Calculated properties

r2SCAN meta-GGA gives AgGdTe2 (#113) an E_f of -1.1 eV per atom.